DFT results

DFT (PBE) run on rhombohedral Li2MnTeO6 in R3 finished: volume = 9.7 Å³ per atom
r2SCAN meta-GGA run on tetragonal TiGaAlGe in I-4m2 finished: density = 5.86 g/cm³, energy above competing phases = 42 meV/atom, cohesive energy = 4.12 eV/atom, states at Fermi level = 0.25 per eV per atom